tetragonal zinc tetraphosphide (P4_12_12)
functional: optB88-vdW//rev-vdW-DF2
remark: on a k-mesh that can miss the band edges
calculated band gap Eg: 0.91 eV